First-principles data

ordered AgAl₀.₅Ga₀.₅O₂ in R3̄m, No. 166 by HSE12s => bulk elastic modulus 171 GPa
double perovskite Sr2AlTaO6 in Fm-3m, +1% biaxial strain in the (110) plane by r2SCAN meta-GGA => median energy of optical transitions 9.613 eV, energy relative to the unstrained structure 2.646 meV per atom, mean in-plane stress σ_∥ (positive = tensile) 3.824 GPa
MnFe3B4 in C2/c by HSE06 hybrid DFT => density of states N(E) averaged over approximately E_F ± 0.4 eV 0.247 states/eV per atom, spin polarization near E_F -27.15 %, maximum site-projected spin moment 2.793 Bohr magnetons
Mo₄WAl in C2/m, No. 12, (001) in-plane biaxial strain of -2% by EAM (force field) => energy relative to the unstrained structure 15.36 meV per atom, mean in-plane stress σ_∥ (positive = tensile) -7.763 GPa
In3Al2P2N2As in Pm by PET-OMat-S (machine-learned potential) => average volume per atom 20.0 Å³/atom
w-InN, (0001) in-plane biaxial strain of +2.25% by r2SCAN meta-GGA => lattice constant a 3.631 angstrom, unit cell dimension c 5.624 angstrom, density ρ 6.663 g/cm^3, mean nearest-neighbor separation 2.183 angstrom, minimum distance from In to its nearest neighbors 2.183 angstrom, distance from indium to the furthest atom in its first coordination sphere 2.189 angstrom; vs lab value: unstrained InN (P63mc): a = 3.53, c = 5.69 Å; unstrained InN (wurtzite, P63mc): density = 6.88 g/cm³ (300 K)
cubic CaSiO₃ perovskite in Pm3̄m, No. 221, (001) in-plane biaxial strain of -0.75% by TPSS => orientationally averaged effective hole mass (harmonic average) 0.895 m_0
ordered CoNiGe₀.₅Si₀.₅ in P4mm, No. 99 by DFT (PBEsol) => elastic stiffness c13 160.8 GPa, elastic stiffness c33 346.9 GPa, elastic stiffness c44 39.61 GPa, maximum site-projected spin moment 0.350 Bohr magnetons, Poisson's ratio from the Hill-averaged bulk and shear moduli 0.388